DFT-HSE06 gives Ca2TiVO6 (P4/mmm) (at 4.5 GPa) (remark: doubtful) a largest spin moment on one atom of 0.768 μB.